DFT results

Compound	System	Method	Remark	Bader net atomic charge on the reacting Co atom, transition state [e]	Bader net atomic charge on the reacting Mo atom, transition state [e]	Bader net atomic charge on the reacting Cl atom, transition state [e]
Co(0001) clean surface	reaction MoCl3* → MoCl2* + Cl* (further dissociation; following MoCl5 → MoCl4* + Cl* and then MoCl4* → MoCl3* + Cl*; the grafted Mo is bonded to five Co of the surface), 0.84 nm² supercell	r2SCAN+rVV10	the reference surface isn't in its lowest form	0.16	1.14	-0.56